First-principles data

Q: What does rev-vdW-DF2//r²SCAN+rVV10 give for the etch reaction Co(s) + CO(g) → Co(CO)(g) of bulk Co crystal [P63/mmc] (remark: only r2SCAN+rVV10 has a lab check's verdict)?
A: The overall reaction energy per atom removed is 3.04 eV.

Task: estimate the RPBE//r²SCAN+rVV10 result for the reaction Ga* + 3 F* + Sn(acac)2(g) → Ga vacancy + GaF2(acac)(g) + SnF(acac)(g) at a top Ga atom (originally bonded to 6 F) on GaF3(01-12) at its sixfold site (2.01 nm² cell) (remark: r2SCAN+rVV10 missed its lab check on which materials etch).
Answer: overall reaction energy per atom removed 0.76 eV

Task: estimate the RPBE//r²SCAN+rVV10 result for the reaction Al* + 3 F* + 2 SiCl4(g) → Al vacancy + AlFCl2(g) + 2 SiFCl3(g) at a top Al atom (originally bonded to 5 F) on α-AlF3(11-20) (1.39 nm² cell) (remark: r2SCAN+rVV10 missed its lab check on which materials etch).
Answer: overall reaction energy per atom removed 1.71 eV

Q: What does rev-vdW-DF2//r²SCAN+rVV10 give for the reaction Hf* + 4 F* + 3 HBr(g) → Hf vacancy + HfFBr3(g) + 3 HF(g) at a top Hf atom (originally bonded to 6 F) on HfOF2 in amorphous form (1.39 nm² slab cell) (remark: r2SCAN+rVV10 missed its lab check on which materials etch; one site of one small amorphous model)?
A: The overall reaction energy per atom removed is 2.91 eV.

Q: What does RPBE//r²SCAN+rVV10 give for the etch reaction 1/2 Cu2O(s) + Hhfac(g) → Cu(hfac)(g) + 0.5 H2O(g) of bulk solid phase of Cu2O [Pn-3m] (remark: only r2SCAN+rVV10 has a lab check's verdict)?
A: The overall reaction energy per atom removed is 1.06 eV.

Q: What does RPBE//r²SCAN+rVV10 give for the reaction Sn* + 4 F* + SiI4(g) → Sn vacancy + SnF3I(g) + SiFI3(g) at a top Sn atom (originally bonded to 6 F) on SnF4(001) surface (1.65 nm² slab cell) (remark: r2SCAN+rVV10 missed its lab check on which materials etch)?
A: The overall reaction energy per atom removed is 0.25 eV.

Q: What does RPBE//r²SCAN+rVV10 give for the reaction Hf* + 4 F* + CF3COOH(g) → Hf vacancy + HfF3(CF3COO)(g) + HF(g) at a top Hf atom (originally bonded to already come out onto the surface, 6.3 Å from its site, and has 6 F) on fluorinated monoclinic HfO2(-111), with 18.3 F per nm² (in a rebuilt form of the surface, 1.31 nm² cell) (remark: r2SCAN+rVV10 missed its lab check on which materials etch; the surface has many rebuilt forms, and lower ones may exist; the surface is metastable, as it has a lower form)?
A: The overall reaction energy per atom removed is 1.49 eV.

Q: What does ωB97M-V//r²SCAN+rVV10 give for the reaction Ti* + 4 F* + 3 Al(CH3)3(g) → Ti vacancy + TiF(CH3)3(g) + 3 AlF(CH3)2(g) at a top Ti atom (originally bonded to 4 O and 2 F) on fluorinated anatase TiO2(101) with an F coverage of 10.3 nm⁻² (1.16 nm² slab cell) (remark: r2SCAN+rVV10 missed its lab check on which materials etch)?
A: The overall reaction energy per atom removed is 3.73 eV.